crystal & space group & case & method & remark & workfunction [eV] \\
\hline
Pt₇ZrSi₂ & I4/mmm, no. 139 & (100) surface, 6.0 Å slab & r²SCAN & - & 5.1 \\
ZnIn2S4 & R3m & sheet, 1 layer & vdW-DF3-opt2 & doubtful & 4.5 \\
ThCr2Si2-type Co₂NdP₂ & - & (101) surface, 3.5 Å slab & GGA-PBEsol & - & 4.9 \\
Mn₂TaTi₃ & - & (101) slab, ~11 Å thick, indexed on the ordered crystal's axes & GGA-PBEsol & - & 3.8 \\